DFT results

amorphous HfF4, ligand transfer F* + Si(CH3)4 → CH3* + SiF(CH3)3, which hands CH3 to a top Hf atom (originally bonded to 6 F), 1.39 nm² surface cell by transition-state theory on r2SCAN+rVV10 (remark: this method missed its lab check on barriers; one site of one small amorphous model; the barrier may be largely the molecule's release from another site) => base-10 logarithm of the forward rate constant in s⁻¹ at 150 °C, with the adsorbed state as the initial state -4.4, base-10 logarithm of the forward rate constant in s⁻¹ at 250 °C, with the adsorbed state as the initial state -1.4, base-10 logarithm of the forward rate constant in s⁻¹ at 350 °C, with the adsorbed state as the initial state 0.6
dissociation of adsorbed CH2NH into adsorbed CH2N and H on Cu(111) by harmonic transition-state theory on optB88-vdW//rev-vdW-DF2 (remark: the same calculation in rev-vdW-DF2 missed its lab check on barriers) => lg(k_fwd/s⁻¹) at 200 °C -0.1, lg(k_fwd/s⁻¹) at 300 °C 2.1, lg(k_fwd/s⁻¹) at 400 °C 3.7, log10(k_rev/s⁻¹) at 300 °C, per site at unit coverages 3.8, log10 of the reaction probability per gas-surface collision at 300 °C -7.7